[HISS] O-deficient site (V_O) with added N close to the a-Al2O3/a-InGaZnO4 interface, 0.4 Å into the a-Al2O3 from interface 2 (remark: one site in one model; a metastable level in HSE06; includes a wider rearrangement of the stack; the same calculation in HSE06 missed its lab check): +3/+2 trap level above the valence band edge of amorphous InGaZnO4 = 1.94 eV, +2/+1 trap level above the valence band edge of amorphous InGaZnO4 = 2.91 eV, +1/0 trap level above the valence band edge of amorphous InGaZnO4 = 2.54 eV
[transition-state theory on r²SCAN+rVV10] hydroxylated w-ZnO(0001) with 5.6 bridging OH nm⁻², reaction Hf(NMe2)4 → Hf(NMe2)3* + NMe2* (with further changes of bonds; Hf(NMe2)4 = tetrakis(dimethylamido)hafnium), in-plane cell area 1.08 nm², pressure of the gas 10 Pa (remark: this method missed its lab check on sticking probabilities; crowded by its periodic images; includes a rearrangement of the surface; the polar slab has an unscreened field; the saddle may be that of another motion; with estimated vibrations): kB T² d ln k/dT for the reaction from the adsorbed state at 250 °C = 0.47 eV, log10 A (s⁻¹), reaction from the adsorbed state, 250 °C = 12.4, lg(k/s⁻¹) for the reaction starting from the adsorbed state, 250 °C = 7.8
[ωB97M-V//ωB97X-D3(BJ)] the gas-phase dissociation TaF4(OSiMe3)⁺ (rearranged) → TaF4 + OSiMe3⁺ (rearranged) (remark: not checked against measurements): 0 K dissociation energy = 1.77 eV
[r²SCAN+rVV10] GaEt3 adsorbed on bare InP(110), coverage 0.68 per nm², intact: Q_Bader(adsorbate), net = -0.11 e, vacuum level shift upon adsorption = -0.10 eV
[RPBE] the bcc Mo(110) / Pmmn Cu3Al(100) junction, listed from the bottom up, matched at 10:3 surface cells, strained by up to 1.1%, each crystal's close-packed rows turned from the last one's by 5° (remark: the same calculation in r2SCAN missed its lab check; an idealized interface): adhesion work of Cu3Al atop Mo = 2.99 J/m2
[PBEsol] Au diffusion within the Σ5 symmetric tilt grain boundary with (210) boundary plane and [001] tilt axis in fcc Cu (remark: the same calculation in r2SCAN missed its lab check): ΔE for moving the solute from its most stable bulk Cu site to the segregation site (negative = downhill) = -0.58 eV
[B2GP-PLYP-D3(BJ)//ωB97X-D3(BJ)] the gas-phase dissociative electron attachment e⁻ + InF3(CO) → InF2(CO) + F⁻ (remark: not checked against measurements): minimum energy thermochemically required for the reaction at 0 K = 1.22 eV
[HSE06] cubic GaP, interstitial phosphorus, charge 0, spin 1/2, about Cs symmetry, nucleus: P with 4 Ga at 2.32 to 2.36 Å, 3.79 Å from the atom with the most spin, mean of 2 alike (remark: the isotropic part lacks core polarization): weakest principal phosphorus-31 hyperfine coupling = 40.6 MHz, median-magnitude eigenvalue of A(³¹P) = 40.8 MHz, ³¹P A-tensor principal component of greatest magnitude = 57.7 MHz